ωB97M-V//ωB97X-D3(BJ) predicts that the BH⁺ + H2O + 2e⁻ channel in electron ionization of gas-phase BH(OH2) (remark: not checked against measurements; a structure keeps a stray imaginary mode; the neutral has a lower form) has a thermochemical threshold at 0 K of 10.08 eV.

PBE0-D3(BJ)//ωB97X-D3(BJ) predicts that the gas-phase dissociative ionization e⁻ + GaFI2 → GaFI⁺ + I + 2 e⁻ (remark: not checked against measurements) has a thermochemical threshold at 0 K of 10.98 eV.

ωB97M-V//ωB97X-D3(BJ) predicts that ion-pair dissociation of gaseous HfCl into Hf⁺ and Cl⁻ by electron impact (remark: not checked against measurements; includes a large, rough spin-orbit shift; spin-contaminated; an atom's spin-orbit lowering may be too small) has a thermochemical threshold at 0 K of 7.95 eV.

B2GP-PLYP-D3(BJ)//ωB97X-D3(BJ) gives the gas-phase ion-pair formation e⁻ + NC4H8 → C4H7N⁺ (SMILES C1=NCCC1) + H⁻ + e⁻ (parent molecule: the neutral radical of the pyrrolidino ligand) (remark: not checked against measurements) a thermochemical threshold at 0 K of 9.83 eV.

CCSD(T)//ωB97X-D3(BJ) gives the gas-phase ion-pair formation e⁻ + WFCl → WCl⁺ + F⁻ + e⁻ (remark: not checked against measurements; a ground state's spin is unsure) a thermochemical threshold at 0 K of 10.59 eV.

PBE0-D3(BJ)//ωB97X-D3(BJ) predicts that the gas-phase ion-pair formation e⁻ + InCl(NMe2) → In(NMe2)⁺ + Cl⁻ + e⁻ (remark: not checked against measurements) has a thermochemical threshold at 0 K of 5.76 eV.

ωB97M-V//ωB97X-D3(BJ) gives the Mo(CO)⁺ + C2H4 + 2e⁻ channel in electron ionization of gas-phase Mo(C2H4)(CO) (remark: not checked against measurements; a ground state's spin is unsure) a thermochemical threshold at 0 K of 7.64 eV.

ωB97M-V//ωB97X-D3(BJ) gives the gas-phase dissociative ionization e⁻ + i-C3F7 → C3F6⁺ + F + 2 e⁻ (parent molecule: heptafluoroisopropyl radical) (remark: not checked against measurements) a thermochemical threshold at 0 K of 13.13 eV.

CCSD(T)//ωB97X-D3(BJ) gives the gas-phase dissociative ionization e⁻ + AlH2(NEt2) → AlH2 + NEt2⁺ (rearranged) + 2 e⁻ (remark: not checked against measurements) a thermochemical threshold at 0 K of 9.20 eV.

PBE0-D3(BJ)//ωB97X-D3(BJ) predicts that the gas-phase dissociative electron attachment e⁻ + Si(NMe2) → Si⁻ + NMe2 (remark: not checked against measurements) has a thermochemical threshold at 0 K of 2.42 eV.

CCSD(T)//ωB97X-D3(BJ) predicts that the gas-phase dissociative ionization e⁻ + CH2=CMeCOOMe → CH3OCO⁺ + CH3CCH2 + 2 e⁻ (parent molecule: methyl methacrylate) has a thermochemical threshold at 0 K of 11.75 eV.

PBE0-D3(BJ)//ωB97X-D3(BJ) predicts that the gas-phase dissociative ionization e⁻ + BFCl → BCl⁺ + F + 2 e⁻ (remark: not checked against measurements) has a thermochemical threshold at 0 K of 15.29 eV.

r²SCAN-D4//ωB97X-D3(BJ) gives the gas-phase ion-pair formation e⁻ + SnCl2(NMe2) → SnCl(NMe2)⁺ + Cl⁻ + e⁻ (remark: not checked against measurements; a structure keeps a stray imaginary mode) a thermochemical threshold at 0 K of 6.60 eV.

PBE0-D3(BJ)//ωB97X-D3(BJ) predicts that the reaction W(CO)5(NH3)(g) + e⁻ → W(CO)5⁻(g) + NH3(g) (remark: not checked against measurements) has a thermochemical threshold at 0 K of -0.83 eV.

PBE0-D3(BJ)//ωB97X-D3(BJ) gives the gas-phase dissociative electron attachment e⁻ + SeMe(iPr) → SeMe⁻ + iPr (remark: not checked against measurements) a thermochemical threshold at 0 K of 0.79 eV.

B2GP-PLYP-D3(BJ)//ωB97X-D3(BJ) gives the gas-phase dissociative ionization e⁻ + SiH2=NH → SiHNH⁺ (rearranged) + H + 2 e⁻ (parent molecule: silanimine) (remark: not checked against measurements) a thermochemical threshold at 0 K of 9.37 eV.

ωB97M-V//ωB97X-D3(BJ) predicts that the gas-phase dissociative electron attachment e⁻ + Te(tBu)2 → Te(tBu) + tBu⁻ (remark: not checked against measurements) has a thermochemical threshold at 0 K of 2.03 eV.

CCSD(T)//ωB97X-D3(BJ) predicts that dissociative electron ionisation of an isolated TiF(OH)3 molecule into Ti(OH)3⁺, atomic fluorine and 2 outgoing electrons (remark: not checked against measurements) has a thermochemical threshold at 0 K of 13.21 eV.

CCSD(T)//ωB97X-D3(BJ) gives the gas-phase dissociative electron attachment e⁻ + AlMe2(AsH3) → AlMe(AsH3) + CH3⁻ (remark: not checked against measurements) a thermochemical threshold at 0 K of 1.99 eV.

r²SCAN-D4//ωB97X-D3(BJ) predicts that the gas-phase dissociative electron attachment e⁻ + Sb(OEt)2 → Sb(OEt)⁻ + OEt (remark: not checked against measurements; a structure keeps a stray imaginary mode) has a thermochemical threshold at 0 K of 1.56 eV.

PBE0-D3(BJ)//ωB97X-D3(BJ) predicts that the gas-phase electron-impact dissociative ionization MoCl5(NH2) + e⁻ → Cl⁺ + MoCl4(NH2) + 2e⁻ (remark: not checked against measurements) has a thermochemical threshold at 0 K of 14.10 eV.

ωB97M-V//ωB97X-D3(BJ) predicts that the gas-phase ion-pair formation e⁻ + NHtBu → tBu⁺ + NH⁻ + e⁻ (parent molecule: tert-butylaminyl radical) (remark: not checked against measurements) has a thermochemical threshold at 0 K of 9.60 eV.

B2GP-PLYP-D3(BJ)//ωB97X-D3(BJ) gives dissociative electron ionisation of an isolated GeFI3 molecule into GeI3⁺, atomic fluorine and 2 outgoing electrons (remark: not checked against measurements) a thermochemical threshold at 0 K of 12.27 eV.

B2GP-PLYP-D3(BJ)//ωB97X-D3(BJ) gives gas-phase negative ion formation via e⁻ + RhF(NH2) → Rh(NH2) + F⁻ (remark: not checked against measurements; a ground state's spin is unsure) a thermochemical threshold at 0 K of 0.83 eV.

B2GP-PLYP-D3(BJ)//ωB97X-D3(BJ) predicts that the gas-phase dissociative ionization e⁻ + Ru(allyl)(cod) → Ru(cod) + allyl⁺ + 2 e⁻ (cod: 1,5-cyclooctadiene) (remark: not checked against measurements) has a thermochemical threshold at 0 K of 10.74 eV.

PBE0-D3(BJ)//ωB97X-D3(BJ) gives the electron-induced heterolytic cleavage FeCl3 → FeCl2⁺ + Cl⁻ in the gas phase (remark: not checked against measurements) a thermochemical threshold at 0 K of 8.93 eV.

PBE0-D3(BJ)//ωB97X-D3(BJ) predicts that the NbF4⁺ + NCO + 2e⁻ channel in electron ionization of gas-phase NbF4(NCO) (remark: not checked against measurements) has a thermochemical threshold at 0 K of 12.02 eV.

ωB97M-V//ωB97X-D3(BJ) predicts that the gas-phase dissociative ionization e⁻ + Mo(NtBu)Me2 → MoMe2 + NtBu⁺ (rearranged) + 2 e⁻ (remark: not checked against measurements) has a thermochemical threshold at 0 K of 10.43 eV.

B2GP-PLYP-D3(BJ)//ωB97X-D3(BJ) gives the gas-phase dissociative ionization e⁻ + Pt(C2H4)(CO)3 → Pt(CO)3⁺ + C2H4 + 2 e⁻ (remark: not checked against measurements) a thermochemical threshold at 0 K of 9.11 eV.

ωB97M-V//ωB97X-D3(BJ) predicts that the gas-phase dissociative electron attachment e⁻ + Zn(NMe2) → Zn + NMe2⁻ (remark: not checked against measurements) has a thermochemical threshold at 0 K of -0.14 eV.

PBE0-D3(BJ)//ωB97X-D3(BJ) predicts that the electron-induced heterolytic cleavage TeOCl → TeO⁺ + Cl⁻ in the gas phase (remark: not checked against measurements) has a thermochemical threshold at 0 K of 8.52 eV.

r²SCAN-D4//ωB97X-D3(BJ) gives dissociative electron attachment to gas-phase TaOCl yielding TaO⁻ + Cl (remark: not checked against measurements; a ground state's spin is unsure; lacks the spin-orbit correction) a thermochemical threshold at 0 K of 3.76 eV.